Compound; Symmetry; System; Theory; Remark; Result; experiment
NaIr₃B; P6/mmm; -; DFT-LDA; -; theoretical bandgap 0.00 eV; -
RuGa₂; Fddd; at 4.5 gigapascals; PBEsol+DMFT; -; "largest lasting magnetic moment of any d shell in the paramagnetic regime 0.035 μB; largest instantaneous d-electron local moment 1.451 μB"; -
ordered GaAs₀.₅Sb₀.₅; P3m1; uniaxial ε_[11-20] = +2.4%, ε_⊥ = 0; DFT-LDA; -; "E_strain 4.843 meV/atom; tension-positive uniaxial stress 2.572 GPa"; -
SrCu₂SiS₃Se; P1; +1.6% biaxial (001) strain at constant perpendicular cell length; DFT (PBEsol); without LO-TO splitting; highest phonon wavenumber at q = 0 (without LO–TO splitting) 481 cm⁻¹; -
AlGaAs2O8; I-4m2; -; DFT (PBEsol); -; cell volume per atom 10.2 A^3/atom; -
Cd₄SnGeO₈; C2/m; (010) in-plane biaxial strain of +0.5%; r2SCAN meta-GGA; -; "E_strain 0.425 meV/atom; mean in-plane stress (negative in compression) 1.025 GPa"; -
Y₃PdAg₂; P4/mmm; -; DFT (PBEsol); -; formation energy -0.52 eV/atom; -
Co₅PtNi₂; I4/mmm; -; EAM (force field); -; "arithmetic mean of the Voigt and Reuss shear moduli 62.47 GPa; polycrystalline Young's modulus (Hill) 168.6 GPa; highest Γ-point phonon frequency of the simulation cell 307.2 cm⁻¹; E_mix (ref. Co₃Ni and Pt₃Ni, both Pm-3m) -45.51 meV/atom; ν_H 0.349; polycrystalline longitudinal sound velocity 4.928 km/s"; -
Sr2GeO4; I4/mmm; -; DFT (PBEsol); -; cell volume per atom 12.9 A^3/atom; -
GaN; R3m; (0001) in-plane biaxial strain of -0.8%; HSE06 hybrid DFT; -; theoretical E_g (direct) 3.139 eV; unstrained GaN (P63mc): band gap = 3.5 eV (bulk)
Al₄N₃As; P3m1; at 3 gigapascals; r2SCAN meta-GGA; -; "theoretical density 3.572 g/cm3; average distance from each atom to its closest neighbor 1.944 angstrom; mean distance d_avg of the 4 nearest atoms from the As site 2.897 angstrom"; -
Y2S2Te; P-3m1; -; optB88-vdW; -; cell volume per atom 26.5 A^3/atom; -